DFT results

DFT (r2SCAN) gives Eu(OH)3 [P63/m] an E_form of -1.83 eV/atom. In experiments on Eu(OH)3 (P63/m), the formation enthalpy is -1.972 eV/atom (298 K).

r2SCAN+D4 predicts that MoO2(OH)2 [Fmm2] has an E_form of -1.60 eV/atom. As measured, MoO2(OH)2 (phase not stated) has a formation enthalpy of -250 kcal/mol (298 K).